DFT results

At the DFT-PBEsol level, rock-salt-structured CaO with Ca-site Ba substitution (8 in 16 f.u.) (one special quasirandom structure, stress-free) (remark: not checked against measurements) shows an energy of mixing from 0.5 NaCl-type CaO + 0.5 NaCl-type BaO of 205.8 meV per formula unit.